Compound & Symmetry & Functional & Remark & Result \\
\hline
TlCu2SbS4 & Ama2 & DD-r2SCANH with spin-orbit coupling & - & calculated band gap 1.87 eV \\
In$_6$Pt$_2$Ni & I4/mmm & r2SCAN meta-GGA & - & net moment 0.00 μB per atom \\
AlTaB$_4$ & P6/mmm & r2SCAN+rVV10 & - & shear modulus 189 GPa; Young's modulus 450 GPa \\
Sc$_4$S$_3$ & Cmmm & r2SCAN meta-GGA & - & calculated band gap 0.00 eV \\
InCs$_2$AsTe & Ima2 & HSE06 hybrid DFT & - & calculated band gap 2.03 eV \\
Pb$_2$Cs$_2$O$_3$ & I2$_1$3 & HSE06 hybrid DFT & - & volume 27.6 Å³ per atom \\
Rb$_2$Hf$_3$O$_8$(0 0 1) & P$\bar{1}$ & r2SCAN meta-GGA & - & ionization potential 3.15 eV \\
VMgO$_3$ & Pnma & HSE06, on the structure from r2SCAN+U & - & electronic permittivity 5.68 \\
CuZr$_2$Sb$_3$ & P$\bar{4}$m2 & r2SCAN meta-GGA & - & energy of formation -0.53 eV per atom \\
Li2MgNb4O8 & P2/m & r2SCAN meta-GGA & - & shear modulus 110 GPa; Young's modulus 272 GPa \\
NiTiSb & P6$_3$mc & r2SCAN+rVV10 & - & plasma frequency along a 1.32 eV; plasma frequency along b 1.32 eV; plasma frequency along c 0.64 eV; highest plasma frequency of any direction 1.32 eV \\
GeMo$_2$O$_6$ & P4$_2$/mnm & r2SCAN+rVV10 & only rough, in a semimetal & ratio of the second-greatest to the greatest of the three principal plasma energies 1 \\